{"formula": "V2Fe3Pt3", "sg": "Pmmm", "case": "(010) surface", "xc": "r2SCAN meta-GGA", "surface energy per unit area [J m-2]": 2.43}
{"formula": "Cs24Pr7ScO24(010) surface", "sg": "Cm", "xc": "r2SCAN meta-GGA", "remark": "perhaps lowered by a distortion", "surface energy per unit area [J m-2]": 0.26}
{"formula": "MgRh2Si", "sg": "Fm-3m", "case": "(110) surface", "xc": "r2SCAN meta-GGA", "surface energy per unit area [J m-2]": 1.42}
{"formula": "Hf5TaGe4(201) surface", "sg": "P4/m", "xc": "r2SCAN meta-GGA", "surface energy per unit area [J m-2]": 1.97}
{"formula": "TbSbTe3(01-18) surface", "sg": "R3m", "xc": "r²SCAN+rVV10", "surface energy per unit area [J m-2]": 0.47}
{"formula": "Mn5Fe(01-12) surface", "sg": "P-3m1", "xc": "r2SCAN meta-GGA", "surface energy per unit area [J m-2]": 2.00}
{"formula": "Ti3Tc2Pd(0001) surface", "sg": "P-3m1", "xc": "r2SCAN meta-GGA", "surface energy per unit area [J m-2]": 2.39}
{"formula": "MgBeSe2(100) surface", "sg": "Pna21", "xc": "r2SCAN meta-GGA", "surface energy per unit area [J m-2]": 0.46}
{"formula": "SrCu3Si2", "sg": "P6/mmm", "case": "(11-21) surface", "xc": "r2SCAN meta-GGA", "surface energy per unit area [J m-2]": 0.74}
{"formula": "Hf3GaC2", "sg": "P63/mmc", "case": "(10-11) surface", "xc": "r2SCAN meta-GGA", "surface energy per unit area [J m-2]": 2.29}
{"formula": "Fe3Al2(10-11) surface", "sg": "R-3m", "xc": "r2SCAN meta-GGA", "surface energy per unit area [J m-2]": 1.97}
{"formula": "Ti2ReIn(110) surface", "sg": "Fm-3m", "xc": "r2SCAN meta-GGA", "surface energy per unit area [J m-2]": 1.78}